Calculated properties

| formula | space group | theory | result |
|---|---|---|---|
| Ag5In2Sn2 | P-1 | r²SCAN | electrons per atom (filled shells, Sn 5s) 1.6; band centre from the Fermi level (filled shells, Sn 5s) -7.09 eV; electrons per atom (filled shells, Sn 5p) 2.7; band centre from the Fermi level (filled shells, Sn 5p) -3.41 eV |
| CrP2O7 | P21 | r2SCAN+U | shear modulus 45.5 GPa; Young's modulus 112 GPa; Poisson ratio 0.23; density 3.04 g/cm³; hydrostatic bulk modulus 61.2 GPa; universal anisotropy index 2.5 |